Computed values

Within PBEsol on HSE06 geometries, an O vacancy (charge 0; 0.2 Å into the amorphous SiO2 from the interface; nearest its centre are Si at 1.3 Å, Si at 1.4 Å and O at 2.2 Å) in a stack of SiO2 on Si(110) (remark: atoms' shifts narrowly missed their lab check; one small model of the interface) is found to have a defect-induced initial-state Si 2p CLS of a single atom at 1.3 Å from the centre of the defect of 0.06 eV, a defect-induced initial-state Si 2p CLS of a single atom at 1.4 Å from the centre of the defect of -0.41 eV, a defect-induced initial-state O 1s CLS of a single atom at 2.2 Å from the centre of the defect of 0.24 eV, a defect-induced initial-state O 1s CLS of a single atom at 2.3 Å from the centre of the defect of 0.15 eV, a defect-induced initial-state O 1s CLS of a single atom at 2.7 Å from the centre of the defect of 0.02 eV and a defect-induced Si 2p XPS binding energy shift in the initial-state approximation for the one atom of the lower-valued of 2 types located 3.1 Å from the center of the defect of 0.03 eV.
Within PBEsol on HSE06 geometries, a Si dangling bond (backed by three Si) (charge 0; spin moment 1 μB; 0.7 Å into the Si from the Si/SiO2 interface at the channel's upper face; nearest its centre are Si at 0.0 Å, Si at 2.3 Å and Si at 2.3 Å) in a stack of Al-doped HfO2/SiO2 dielectric stack on the (001) surface of silicon (remark: atoms' shifts narrowly missed their lab check; one small model of the interface) is found to have a defect-induced ΔE_B(Si 2p) (initial state, averaged over 2 atoms 3.8 Å from the defect center) of -0.01 eV, a defect-induced initial-state O 1s CLS of a single atom at 3.8 Å from the centre of the defect of 0.00 eV, a defect-induced initial-state O 1s CLS of a single atom at 3.9 Å from the centre of the defect of 0.01 eV, a defect-induced initial-state Si 2p CLS of a single atom at 3.9 Å from the centre of the defect of 0.01 eV, a defect-induced ΔE_B(Si 2p) (initial state, averaged over 3 atoms 4.0 Å from the defect center) of 0.00 eV and a defect-induced initial-state O 1s CLS of a single atom at 4.0 Å from the centre of the defect of 0.01 eV.
A regular C-C bond with added H (charge 0; spin moment 1 μB; 1.0 Å into the 4H-SiC from the interface at the Si face (0001) of 4H-SiC; nearest its centre are C at 0.7 Å, C at 1.2 Å and H at 1.3 Å) in a stack of 4H-SiC with SiO2 films on its polar faces (model 4) was studied in PBEsol on HSE06 geometries (remark: atoms' shifts narrowly missed their lab check; one small model of the interface; the passivant doesn't stay bonded at the defect; the named bond stays whole, and another breaks), where its defect-induced Si 2p core-level binding energy shift (initial-state approximation, single atom at 3.2 Å from the defect centre, higher-valued of 2 groups there) equals -0.10 eV, its defect-induced initial-state Si 2p CLS of a single atom at 3.4 Å from the centre of the defect equals 0.10 eV, its defect-induced initial-state C 1s CLS of a single atom at 3.4 Å from the centre of the defect equals -0.04 eV, its defect-induced initial-state O 1s CLS of a single atom at 3.5 Å from the centre of the defect equals 0.00 eV, its defect-induced initial-state Si 2p CLS of a single atom at 3.6 Å from the centre of the defect equals -0.27 eV and its defect-induced initial-state O 1s CLS of a single atom at 3.6 Å from the centre of the defect equals -0.04 eV.
A Si dangling bond (backed by two Si and one Ge) (charge -1; 0.6 Å into the Si0.75Ge0.25 from the interface; nearest its centre are Si at 0.0 Å, Si at 2.3 Å and Si at 2.3 Å) in a stack of SiO2/strained-Si0.75Ge0.25(110) (in-plane lattice constant of Si) was studied in PBEsol on HSE06 geometries (remark: atoms' shifts narrowly missed their lab check; one small model of the interface), where its defect-induced initial-state Si 2p CLS of a single atom at 0.0 Å from the centre of the defect equals -0.98 eV, its defect-induced ΔE_B(Si 2p) (initial state, averaged over 2 atoms 2.3 Å from the defect center) equals -0.52 eV, its defect-induced initial-state Ge 2p CLS of a single atom at 2.3 Å from the centre of the defect equals -0.49 eV, its defect-induced initial-state O 1s binding-energy shift averaged over 3 atoms 3.2 Å from the defect center (lower-valued of 2 site types at that distance) equals -0.46 eV, its defect-induced O 1s core-level binding energy shift (initial-state approximation, single atom at 3.2 Å from the defect centre, higher-valued of 2 groups there) equals -0.36 eV and its defect-induced initial-state Si 2p CLS of a single atom at 3.4 Å from the centre of the defect equals -0.41 eV.
Within PBEsol on HSE06 geometries, interstitial H (charge -1; 4.2 Å into the amorphous Si4O5N2 from the interface; nearest its centre are H at 0.0 Å, Si at 1.5 Å and H at 1.6 Å) in a stack of Si4O5N2/Si(001) (remark: atoms' shifts narrowly missed their lab check; one small model of the interface) is found to have a defect-induced initial-state Si 2p CLS of a single atom at 1.5 Å from the centre of the defect of -1.63 eV, a defect-induced ΔE_B(O 1s) (initial state, averaged over 2 atoms 2.2 Å from the defect center) of -1.71 eV, a defect-induced initial-state N 1s CLS of a single atom at 2.4 Å from the centre of the defect of -0.87 eV, a defect-induced initial-state N 1s CLS of a single atom at 2.5 Å from the centre of the defect of -1.26 eV, a defect-induced initial-state Si 2p CLS of a single atom at 2.8 Å from the centre of the defect of -0.79 eV and a defect-induced initial-state O 1s CLS of a single atom at 3.2 Å from the centre of the defect of -1.39 eV.